the reaction N2H4* → 2 NH2* on Ru(0001) precovered with 2.9 CH2CHCH2 per nm², 1.02 nm² cell | harmonic transition-state theory on RPBE//rev-vdW-DF2 | log10(kf/s⁻¹) at 200 °C 8.3 | log10(kf/s⁻¹) at 300 °C 9.1 | log10(kf/s⁻¹) at 400 °C 9.7 | log10 of the backward rate constant in site⁻¹ s⁻¹ at 300 °C and unit coverages -6.7
surface reaction CH3CH2I_ads → CH3CHI_ads + H_ads on Ir(111) with 4.8 × 10¹⁴ cm⁻² of preadsorbed I, supercell area of 1.03 nm² | harmonic transition-state theory on RPBE//rev-vdW-DF2 (remark: the reactant is unbound in this method, so this means little) | log10(kf/s⁻¹) at 200 °C -1.9 | log10(kf/s⁻¹) at 300 °C 0.6 | log10(kf/s⁻¹) at 400 °C 2.3
elementary step RhCl(CO)2* → RhCl(CO)* + CO* on Rh(111) at an Zn precoverage of 15.9 nm⁻², supercell area of 1.01 nm² | harmonic transition-state theory on RPBE//rev-vdW-DF2 (remark: it may split as it lands; may be too fast, as any rise to the separated fragments isn't counted) | log10(kf/s⁻¹) at 200 °C 1.4 | log10(kf/s⁻¹) at 300 °C 3.4 | log10(kf/s⁻¹) at 400 °C 4.8
Mo((CH3)3CN)2(N(CH3)2)2* → Mo((CH3)3CN)(N(CH3)2)2* + (CH3)3CN* on Mo(110) with 5.7 CH3/nm² preadsorbed, supercell area of 1.75 nm² | harmonic transition-state theory on rev-vdW-DF2 (remark: this method missed its lab check on clean surfaces' barriers; getting through the layer probably has a higher barrier; may be too fast, as any rise to the separated fragments isn't counted) | log10(kf/s⁻¹) at 200 °C -2.6 | log10(kf/s⁻¹) at 300 °C -1.1 | log10(kf/s⁻¹) at 400 °C 0.0 | log₁₀ of the reaction probability per gas-surface collision at 300 °C, without blocking by the layer -13.2
the reaction Ni(CH2CHCH2)(Cp)* → Ni(cyclo[CCHCHCHCH])(CH2CHCH2)* + H* on Ni/Si-terminated NiSi(010) (axes b < a < c) | harmonic transition-state theory on rev-vdW-DF2 (remark: this method missed its lab check on barriers; the barrier may be far too high, as the path may not begin at the reactant's lowest pose) | log10(kf/s⁻¹) at 200 °C 1.2 | log10(kf/s⁻¹) at 300 °C 3.3 | log10(kf/s⁻¹) at 400 °C 4.8 | log10 of the fraction of gas-phase collisions with the surface that lead to reaction at 300 °C 0.0